| formula | space group | case | method | remark | surface energy per unit area [J/m2] |
|---|---|---|---|---|---|
| Zr3B4 | Immm | (100) facet, 8.0-Å-thick slab | r2SCAN+rVV10 | - | 3.14 |
| ordered W0.75Mo0.25C | Imm2 | (100) facet, 5.8-Å-thick slab | r2SCAN | - | 3.90 |
| AlZnAsS | R3m | (11-20) facet, 9.8-Å-thick slab | N12 | doubtful: it includes the strain energy of another functional's geometry | 0.51 |
| ordered Rb0.6Li0.4I | Immm | (010) facet, 12.2-Å-thick slab | HISS | doubtful: it includes the strain energy of another functional's geometry | 0.09 |
| NiPdFe2 | I4/mmm | (100) facet, 7.2-Å-thick slab | EAM (force field) | - | 1.68 |
| AuCsF6 | R-3m | (11-20) facet, 16.1-Å-thick slab | r2SCAN+rVV10 | - | 0.17 |
| CdHgZn3Te5 | Cm | (010) surface, 8.8 Å film | PBEsol | - | 0.27 |
| CdZr | P4/nmm | (101) facet, 8.7-Å-thick slab | HSE06 | doubtful: it includes the strain energy of another functional's geometry | 1.37 |
| BaIr8P4 | I4/m | (110) surface, 14.6 Å film | HSE06 | doubtful: it includes the strain energy of another functional's geometry | 1.96 |
| AuRbSe | Cmcm | (100) facet, 6.8-Å-thick slab | PBEsol | - | 0.17 |
| GaCu2PdSc4 | R-3m | (10-10) facet, 5.3-Å-thick slab | HSE06 | doubtful: it includes the strain energy of another functional's geometry | 1.52 |
| FrSeO2F | P2_1/m | (010) facet, 16.5-Å-thick slab | r2SCAN+D3(BJ)-ATM | - | 0.26 |
| MoNb6 | C2/m | (100) facet, 5.1-Å-thick slab | HSE06 | doubtful: it includes the strain energy of another functional's geometry | 2.58 |
| Ag2K2GeSe4 | Fddd | (010) facet, 10.2-Å-thick slab | r2SCAN | - | 0.26 |
| beta-Ge3N4 | P6_3/m | (10-10) facet, 13.9-Å-thick slab | TM | doubtful: it includes the strain energy of another functional's geometry | 1.72 |
| Al4PAsSb2 | P3m1 | (11-20) facet, 4.1-Å-thick slab | optB88-vdW | doubtful: it includes the strain energy of another functional's geometry | 0.58 |